DFT results

r²SCAN predicts that CuAuGa2O4 (P-6m2) has a cell volume per atom of 11 Å3/atom.
r²SCAN predicts that YTiNbO6 (P21/c) has a bulk modulus of 165 GPa.
r²SCAN gives Rb2KInSb2 (Ibam) a bulk modulus of 13 GPa.
r²SCAN gives a neutral magnesium-site vacancy (V_Mg) in Mg2PtSi (P63/mmc) a vacancy-induced change in total magnetic moment of 0.00 μ_B.
r²SCAN gives GaSi3C3N (P63mc) a crystallographic density Dx of 4.03 g/cc and a cohesive energy per atom of 5.88 eV/atom.
r²SCAN gives the (10-17) surface of CaGdO2 (R-3m) a work function Φ of 2.9 eV.
r2SCAN+rVV10 gives the (100) surface of B2AsP (I-42d) a γ_surf of 2.0 J m⁻².
DD-r2SCANH with spin-orbit coupling predicts that K3SnPo3 (P21/c) has an excess of the smallest direct bandgap over the fundamental bandgap at the DD-r2SCANH level of 0.05 eV.
r2SCAN+rVV10 predicts that the (110) surface of Cu2HgSnTeSe3 (Cm) has a γ_surf of 0.5 J m⁻².
r2SCAN+rVV10 gives hexagonal CdS a calculated band gap of 1.6 eV. Experiment gives it a band gap of 2.42 eV (hexagonal).
HSEsol predicts that Li6TlSn8Br24 (C2) has a calculated band gap of 1.8 eV.
r²SCAN gives Sr3PtHfSnO9 (P21/c) an overpotential for water oxidation to O₂ of 0.31 V, a ΔG_O* − ΔG_OH* of 1.54 eV, a ΔG_OH* of 0.61 eV and an absolute difference between 1.6 eV and the free energy change of the OH-to-O step of 0.06 eV.
r²SCAN predicts that SrB2O2S2 (Pbcn) has a magnetization M of 0.0 Bohr magnetons per atom.
r²SCAN predicts that the (8-3-52) surface of Nb6Tc7Al (R-3) has a γ_surf of 3.0 J m⁻².
r²SCAN gives PtZn15Sn8Si8P32 (P-4) a crystallographic density Dx of 4.20 g/cc, a formation energy ΔEcp relative to the most competing phases of 40 meV/atom and a cohesive energy per atom of 3.44 eV/atom.
r²SCAN predicts that Rb2PaTaO6 (P63/mmc) has a shear elastic modulus of 36 GPa and a Young's modulus E of 100 GPa.